r2SCAN meta-GGA run on YAcSr₂O₄I₂ in Amm2 (remark: doubtful: the cell and its end members may not have kept one structure) finished: mixing energy relative to SrAcO₂I and SrYO₂I in the I4mm structure = -3.765 meV per atom